- Fe1 Nb1 V1 [Pmmn, no. 59], 2 + 2 superlattice: GGA-PBEsol mean distance from Nb to its 14 nearest neighbours 2.832 Å
- TaNbPd2 [Pmma], 1 + 1 superlattice: r²SCAN mean distance from Nb to its 14 nearest neighbours 2.980 Å
- Cu4 Mo1 Nb1 Ti6 [Pmmm, no. 47], 1 + 1 superlattice: GGA-PBEsol mean distance from Nb to its 14 nearest neighbours 2.887 Å